Calculated properties

Calculations on a neutral Cu-site vacancy (V_Cu) in chalcopyrite CuBS2 (32-atom supercell, referenced to the pure elements) with SevenNet-0 (machine-learned potential) yield a formation enthalpy of 0.10 eV.
Calculations on a neutral Mg-site vacancy (V_Mg) (site 2 of 2) in monoclinic ordered Mg0.6Zn0.4O (#12) (30-atom supercell, referenced to the pure elements) with rSCAN (remark: doubtful: it includes the strain energy of another functional's geometry) yield a formation enthalpy of 8.00 eV.